{"formula": "MgPd5Te", "sg": "P4/mmm", "xc": "vdW-DF-cx", "D(E) averaged from about 0.2 eV below to about 0.2 eV above EF [states/eV per atom]": 0.285}
{"formula": "columbium", "sg": "Cccm", "xc": "PBEsol", "D(E) averaged from about 0.2 eV below to about 0.2 eV above EF [states/eV per atom]": 1.084}
{"formula": "Cd2La3In", "sg": "P4/mmm", "xc": "HSE06", "remark": "doubtful: the average over energy may be far from the value at the Fermi level itself, and can even change the other way", "D(E) averaged from about 0.2 eV below to about 0.2 eV above EF [states/eV per atom]": 0.911}
{"formula": "LuAuF6", "sg": "R-3", "xc": "WC", "remark": "doubtful: it relaxed to a cell whose proportions differ from the given one's by over 8%", "D(E) averaged from about 0.2 eV below to about 0.2 eV above EF [states/eV per atom]": 1.086, "elastic tensor component C11 [GPa]": -8.06, "elastic tensor component C12 [GPa]": 37.58, "elastic tensor component C13 [GPa]": 19.47, "elastic tensor component C33 [GPa]": 48.52, "elastic tensor component C44 [GPa]": -143.6}
{"formula": "Ti2NbAl2", "sg": "Amm2", "xc": "AM05", "D(E) averaged from about 0.2 eV below to about 0.2 eV above EF [states/eV per atom]": 0.884}
{"formula": "Ta4W2Ru3", "sg": "P-3m1", "xc": "PBEsol", "D(E) averaged from about 0.2 eV below to about 0.2 eV above EF [states/eV per atom]": 0.940, "shear modulus (VRH average) [GPa]": 100.6, "E_VRH [GPa]": 268.4, "elastic tensor component C11 [GPa]": 411.6, "elastic tensor component C12 [GPa]": 200.2, "elastic tensor component C13 [GPa]": 200.4}
{"formula": "TiW2", "sg": "Fd-3m", "xc": "PBEsol", "D(E) averaged from about 0.2 eV below to about 0.2 eV above EF [states/eV per atom]": 0.439, "polarization-averaged intraband plasma energy [eV]": 4.647, "mean ρ0 × λ over crystal directions [10⁻¹⁶ Ω m²]": 15.15, "relative energy vs. the P-3m1 polymorph [meV atom⁻¹]": 127.1}
{"formula": "Lu3Sb2S", "sg": "P-3m1", "xc": "r2SCAN+SOC", "D(E) averaged from about 0.2 eV below to about 0.2 eV above EF [states/eV per atom]": 0.247}